Simulation summary

At the HSE06 hybrid DFT level, the (11-20) surface of strontium vanadium zinc fluoride SrVZnF6 in P312, no. 149 (t_film = 8.1 Å) shows a largest spin moment on one atom of 2.443 μB.
At the r2SCAN meta-GGA level, a C_N center (site 2 of 4) in yttrium scandium gallium nitride Y6ScGaN8 in R-3m, no. 166 (1 out of 24) (remark: doubtful) shows a largest spin moment on one atom of 0.580 μB.
At the r2SCAN meta-GGA level, the (100) surface of EuLi2GeS4 in I-42m, no. 121 (t_film = 16.2 Å) shows a largest spin moment on one atom of 6.914 μB.
At the DFT (PBEsol) level, the barium titanium iron oxide Ba3TiFe2O9 in P-3m1, no. 164 (remark: doubtful: the moment doesn't fit the electron count, so bands are partly filled on this k-mesh) shows a largest spin moment on one atom of 3.000 μB.
According to HSE06 hybrid DFT, the (001) surface of calcium iron oxide Ca4FeO5 in I4/m, no. 87 (t_film = 9.4 Å) has a largest spin moment on one atom of 3.645 μB.
According to r²SCAN+D4, Bi4CN35 in P1, no. 1 has a largest spin moment on one atom of 0.245 μB.
According to TASK, the barium nickel oxide Ba6Ni5O15 in R32, no. 155 has a largest spin moment on one atom of 1.648 μB.
According to r²SCAN+D3(BJ), the (100) surface of IrCs2FCl5 in I4mm, no. 107 (t_film = 7.1 Å) has a largest spin moment on one atom of 0.540 μB.
According to DFT (PBEsol), the (11-20) surface of francium chromium selenide FrCrSe2 in R3m, no. 160 (t_film = 5.8 Å) has a largest spin moment on one atom of 3.074 μB.
At the HSE06 hybrid DFT level, Cl substituting for O in SrHOBr in P63mc (1 in 8) (remark: doubtful: differences from other cells or methods may come from unequal k-meshes, smearings or other settings) shows a largest spin moment on one atom of 0.350 μB.
According to r²SCAN+rVV10, the (100) surface of magnesium tin iron fluoride MgSnFeF6 in C2, no. 5 (t_film = 10.5 Å) has a largest spin moment on one atom of 3.518 μB.
At the N12-SX level, Ba2NiN2 in I4/mmm shows a largest spin moment on one atom of 1.118 μB.